At the DFT-r2SCAN level, the (001) surface of Hf3NiSi3 (space group C2/m) (no spin) shows a work function Φ of 3.93 eV. According to DFT-r2SCAN, a (101) slab of alpha-WSi₂ has a work function Φ of 5.13 eV. In experiments on WSi2 (I4/mmm), the work function is 4.7 eV (300 K).